First-principles data

According to GGA-PBEsol, Sr2CN2F2 (space group P-3m1) (+1% uniaxial strain along [1-100]) has a min. optical phonon freq. at Γ (imag. as negative) of 70.15 cm⁻¹.
At the GGA-PBEsol level, Zn2AuRu (space group P4/mmm) shows a bulk resistivity at room temperature of 6.2 μΩ cm.
According to GGA-PBEsol, InZnAgBa (space group R3m) has an atomic volume of 27.3 Å³ per atom.
According to r²SCAN, ordered Mg0.5Cd0.5O (space group R-3m) (remark: without LO-TO splitting) has an ω_max(Γ) of 518 cm⁻¹.
At the PET-OMAD-S (machine-learned potential) level, Ga5InBP7 (space group R3m) shows an atomic volume of 19.5 Å³ per atom.
At the rVV10 level, Bi2SrO4 (space group R-3m) (+4.5% uniaxial strain along [11-20]) shows a theoretical band gap of 2.06 eV.
According to r²SCAN, Pd3La4O8 (space group I4/mmm) (+0.8% biaxial strain in the (001) plane) has an out-of-plane strain ε_⊥ for the (001) orientation of -0.445 %.
According to GGA-PBEsol, ZrAg5O3 (space group P31m) (remark: without LO-TO splitting) has an ω_max(Γ) of 662 cm⁻¹.
According to GFN1-xTB (tight binding), GeSiC (space group P3m1) (at 3 GPa) has a density of states within about 0.2 eV of the Fermi energy of 0.193 states/eV per atom.
According to SOGGA, HgZn2Se2Te (space group Cm) (+0.75% shear strain between [100] and [010]) has a min. optical phonon freq. at Γ (imag. as negative) of 18.40 cm⁻¹.
According to r2SCAN+SOC, Zn2Sr (space group I41/amd) has a formation enthalpy of -0.25 eV/atom.
According to GGA-PBEsol, Ba3SiSeS3O (space group R3m) has a polycrystalline shear modulus in the Voigt-Reuss-Hill approximation of 17.37 GPa, an isotropic Young's modulus in the Voigt–Reuss–Hill (VRH) scheme of 45.79 GPa, an elastic constant C11 of 83.16 GPa, an elastic constant C12 of 43.99 GPa, an elastic constant C13 of 27.12 GPa and an elastic constant C33 of 44.18 GPa.
According to HSE, RuPdCaSi2 (space group F222) has a theoretical band gap of 0.00 eV.
At the GGA-PBEsol level, AgAu2CuCs4 (space group Pmm2) shows a formation enthalpy of -0.01 eV/atom.
At the r2SCAN+D3(BJ)-ATM level, tetragonal BaO2 (space group I4/mmm) (+1.5% uniaxial strain along [001], other dimensions held) shows an E_strained − E_unstrained of 1.587 meV per atom and an applied uniaxial stress (σ > 0 for tension) of 1.978 GPa.
According to vdW-DF3-opt2, Ta2ZrNbN4 (space group Pmm2) has a density of states within about 0.2 eV of the Fermi energy of 0.343 states/eV per atom.
At the PET-OMat-S (machine-learned potential) level, Ga3P2As (space group P-4m2) shows a formation enthalpy of -0.38 eV/atom.
According to HSE, AgNb2 (space group Fmmm) (on the lattice of Nb2Cu) (remark: without LO-TO splitting) has an ω_max(Γ) of 276 cm⁻¹.
At the HSE level, Sc2C (space group P-3m1) shows a theoretical band gap of 0.00 eV.
According to r2SCAN+SOC, PdPtMg2 (space group Cmmm) has a density of states within about 0.2 eV of the Fermi energy of 0.221 states/eV per atom and a ⟨v_F⟩ of 9.957 10⁵ m/s.
According to HSE, CdAg2SiSSe3 (space group Cm) (-1% biaxial strain in the (001) plane) has a theoretical band gap of 1.49 eV.
At the HSE level, Nb2Zr2CN3 (space group Cmmm) (remark: doubtful: it includes the strain energy of another functional's geometry) shows a formation enthalpy of -1.30 eV/atom.
According to PET-OMAD-S (machine-learned potential), Cs2Te5 (space group C2/m) has an atomic volume of 39.7 Å³ per atom.
According to GGA-PBEsol, BaPdP (space group P63/mmc) (remark: doubtful) has a phonon contribution to the c-axis resistivity at 300 K of 359.7 μΩ cm.